Co2PdTe6 (P-31m)
functional: r2SCAN+rVV10
remark: metallic, and in good metals electrons carry most of the heat
bulk over shear modulus: 2.40
longitudinal sound speed: 3.37 km/s
transverse sound speed: 1.74 km/s
mean sound speed: 1.95 km/s
Debye temperature: 204 K
minimum lattice thermal conductivity: 0.47 W/(m K)

SrMgInSn2 (I-4m2)
functional: DFT-r2SCAN
remark: metallic, and in good metals electrons carry most of the heat
bulk over shear modulus: 4.50
longitudinal sound speed: 3.19 km/s
transverse sound speed: 1.32 km/s
mean sound speed: 1.49 km/s
Debye temperature: 145 K
minimum lattice thermal conductivity: 0.34 W/(m K)

orthorhombic Hf2ZrP (Cmcm)
functional: DFT-r2SCAN
remark: metallic, and in good metals electrons carry most of the heat
bulk over shear modulus: 2.00
longitudinal sound speed: 4.73 km/s
transverse sound speed: 2.59 km/s
mean sound speed: 2.89 km/s
Debye temperature: 320 K
minimum lattice thermal conductivity: 0.76 W/(m K)

Y2IrIn8 (P4/mmm)
functional: DFT-r2SCAN
remark: metallic, and in good metals electrons carry most of the heat
bulk over shear modulus: 2.11
longitudinal sound speed: 3.80 km/s
transverse sound speed: 2.05 km/s
mean sound speed: 2.29 km/s
Debye temperature: 238 K
minimum lattice thermal conductivity: 0.54 W/(m K)